First-principles data

gas-phase DEA reaction HfCl2Br + e⁻ → HfClBr⁻ + Cl
functional: PBE0-D3(BJ)//ωB97X-D3(BJ)
remark: not checked against measurements
thermochemical threshold energy at 0 K: 3.92 eV

gas-phase dissociative ionization e⁻ + SiCl(NMe2) → SiCl + NMe2⁺ + 2 e⁻
functional: B2GP-PLYP-D3(BJ)//ωB97X-D3(BJ)
remark: not checked against measurements; a ground state's spin is unsure; the ion is taken intact, though it has a lower isomer
thermochemical threshold energy at 0 K: 12.86 eV

gas-phase dissociative electron attachment e⁻ + In(hfac) → In⁻ + hfac, hfac: hexafluoroacetylacetonato
functional: B2GP-PLYP-D3(BJ)//ωB97X-D3(BJ)
remark: not checked against measurements; an atom's spin-orbit lowering may be too small
thermochemical threshold energy at 0 K: 4.27 eV

the gas-phase dissociative ionization e⁻ + Se(SiH3)Cl → SeCl + SiH3⁺ + 2 e⁻
functional: B2GP-PLYP-D3(BJ)//ωB97X-D3(BJ)
remark: not checked against measurements
thermochemical threshold energy at 0 K: 11.00 eV

the gas-phase ion-pair formation e⁻ + SiMe3Et → SiMe3⁺ + C2H5⁻ + e⁻
functional: CCSD(T)//ωB97X-D3(BJ)
remark: not checked against measurements
thermochemical threshold energy at 0 K: 10.26 eV

the gas-phase ion-pair formation e⁻ + HfH2F → HfH2⁺ + F⁻ + e⁻
functional: B2GP-PLYP-D3(BJ)//ωB97X-D3(BJ)
remark: not checked against measurements; a structure keeps a stray imaginary mode
thermochemical threshold energy at 0 K: 10.75 eV

gas-phase dissociative electron attachment e⁻ + AlMe(OH)2 → Al(OH)2⁻ + CH3
functional: B2GP-PLYP-D3(BJ)//ωB97X-D3(BJ)
remark: not checked against measurements
thermochemical threshold energy at 0 K: 2.19 eV

gas-phase dissociative ionization e⁻ + BH(NHMe)2 → B(NHMe)2⁺ + H + 2 e⁻
functional: PBE0-D3(BJ)//ωB97X-D3(BJ)
remark: not checked against measurements
thermochemical threshold energy at 0 K: 9.83 eV

loss of I⁻ from InHI2 on gas-phase electron attachment to leave neutral InHI
functional: B2GP-PLYP-D3(BJ)//ωB97X-D3(BJ)
remark: not checked against measurements
thermochemical threshold energy at 0 K: -0.09 eV

gas-phase dissociative ionization e⁻ + Ti(NMe2)(OH)3 → Ti(NMe2)(OH)2⁺ + OH + 2 e⁻
functional: B2GP-PLYP-D3(BJ)//ωB97X-D3(BJ)
remark: not checked against measurements
thermochemical threshold energy at 0 K: 11.01 eV

CH2 + H⁺ + 2e⁻ channel in the electron ionization of gas-phase CH3
functional: ωB97M-V//ωB97X-D3(BJ)
remark: not checked against measurements
thermochemical threshold energy at 0 K: 18.16 eV

gas-phase dissociative electron attachment e⁻ + AlHMe2 → AlHMe + CH3⁻
functional: ωB97M-V//ωB97X-D3(BJ)
remark: not checked against measurements
thermochemical threshold energy at 0 K: 3.57 eV

the gas-phase ion-pair formation e⁻ + CH2=C=O → CH2C⁺ + O⁻ + e⁻, parent molecule: ketene
functional: ωB97M-V//ωB97X-D3(BJ)
remark: not checked against measurements
thermochemical threshold energy at 0 K: 17.02 eV

electron-attachment-induced OH loss from gas-phase Ir(OH)2 giving Ir(OH)⁻
functional: CCSD(T)//ωB97X-D3(BJ)
remark: not checked against measurements; a ground state's spin is unsure
thermochemical threshold energy at 0 K: 2.63 eV

gas-phase dissociative electron attachment e⁻ + ZnCpCl → ZnCl + Cp⁻
functional: PBE0-D3(BJ)//ωB97X-D3(BJ)
remark: not checked against measurements
thermochemical threshold energy at 0 K: 1.08 eV

gas-phase dissociative electron attachment e⁻ + Ru(MeCp) → Ru⁻ + MeCp
functional: ωB97M-V//ωB97X-D3(BJ)
remark: not checked against measurements; an atom's spin-orbit lowering may be too small
thermochemical threshold energy at 0 K: 2.31 eV